Compound & Symmetry & Functional & Remark & Mixing energy relative to Rh$_{2}$NiAl$_{3}$ and Pt$_{2}$NiAl$_{3}$ in the P4/mmm structure [meV atom⁻¹] \\
\hline
PtRhNiAl3 & I4/mmm & r²SCAN & doubtful: the cell and its end members may not have kept one structure & -4.893 \\
Al$_{6}$Ni$_{2}$RhPt$_{3}$ & I4mm & r2SCAN+rVV10 & doubtful: the cell and its end members may not have kept one structure & -4.091 \\